First-principles data

| formula | symmetry | system | functional | result |
|---|---|---|---|---|
| monoclinic ordered Zr₀.₄Ti₀.₆N | C2/m | pressurized to 4.5 GPa | DFT-r2SCAN | longest center-to-vertex distance in the Zr coordination polyhedron 2.282 angstrom; ΔV/V0 -1.637 % |
| orthorhombic lead zirconate | Pnma | ε_[010] = +1%, uniaxial | DFT-PBEsol | longest center-to-vertex distance in the Zr coordination polyhedron 2.115 angstrom; average lateral strain -0.319 % |
| SrZrSi2 | Amm2 | +1% biaxial strain in the (001) plane | DFT-PBEsol | longest center-to-vertex distance in the Zr coordination polyhedron 2.840 angstrom; perpendicular strain ε⊥ along the (001) normal -1.429 % |
| monoclinic Zr₄Cr₃N₇ | C2/m | ε_[100] = -1%, uniaxial | DFT-PBEsol | longest center-to-vertex distance in the Zr coordination polyhedron 2.293 angstrom; average lateral strain 0.236 % |
| orthorhombic HfZrTiN₃ | Imm2 | ε_[100] = +0.8%, uniaxial | DFT-r2SCAN | longest center-to-vertex distance in the Zr coordination polyhedron 2.301 angstrom; average lateral strain -0.198 % |
| Hf2Zr2Si3Ge | Pm | -1.2% biaxial strain in the (001) plane | DFT-PBEsol | longest center-to-vertex distance in the Zr coordination polyhedron 2.971 angstrom; perpendicular strain ε⊥ along the (001) normal 1.145 % |
| monoclinic Zr₅CN₄ | C2/m | +2% (001) biaxial strain | DFT-PBEsol | longest center-to-vertex distance in the Zr coordination polyhedron 2.356 angstrom; perpendicular strain ε⊥ along the (001) normal -1.109 % |
| Zr3Ge3N8 | C2 | +1% biaxial strain in the (100) plane | DFT-r2SCAN | longest center-to-vertex distance in the Zr coordination polyhedron 2.190 angstrom; perpendicular strain ε⊥ along the (100) normal -1.431 % |
| orthorhombic ZrTa₃Si₂ | Pmc2₁ | +3% (001) biaxial strain | DFT-PBE | longest center-to-vertex distance in the Zr coordination polyhedron 3.494 angstrom; perpendicular strain ε⊥ along the (001) normal -2.320 % |
| orthorhombic ordered Zr₀.₅Ti₀.₅Si₂ | F222 | - | DFT-PBE | longest center-to-vertex distance in the Zr coordination polyhedron 2.890 angstrom |
| orthorhombic ordered Hf₀.₅Zr₀.₅O₂ | Pmmn | ε_[010] = +3%, uniaxial | DFT-PBE | longest center-to-vertex distance in the Zr coordination polyhedron 2.105 angstrom; average lateral strain -0.931 % |
| orthorhombic Zr₂HfTiO₈ | Immm | - | DFT-PBEsol | longest center-to-vertex distance in the Zr coordination polyhedron 2.106 angstrom |
| monoclinic ZrPtS₄ | P2/m | ε_[010] = -1.5%, uniaxial | PBE+D3(BJ) | longest center-to-vertex distance in the Zr coordination polyhedron 2.545 angstrom; average lateral strain 0.463 % |
| monoclinic ZrCS | C2/m | +1% (001) biaxial strain | DFT-PBE | longest center-to-vertex distance in the Zr coordination polyhedron 2.728 angstrom; perpendicular strain ε⊥ along the (001) normal -0.647 % |
| monoclinic ZrVSe₄ | Pc | +0.8% (001) biaxial strain | DFT-PBEsol | longest center-to-vertex distance in the Zr coordination polyhedron 2.775 angstrom; perpendicular strain ε⊥ along the (001) normal -0.805 % |
| orthorhombic SrPbZrTiO₆ | Pmm2 | ε_[001] = -3%, uniaxial | DFT-PBE | longest center-to-vertex distance in the Zr coordination polyhedron 2.151 angstrom; average lateral strain 0.698 % |